Crystal & Symmetry & Method & Remark & E_mix (ref. LaZnAl and LaZnIn, both C2/m) [meV per atom] \\
\hline
ordered LaZnAl₀.₇₅In₀.₂₅ & Pm & WC & doubtful: it includes the strain energy of another functional's geometry & 3.647 \\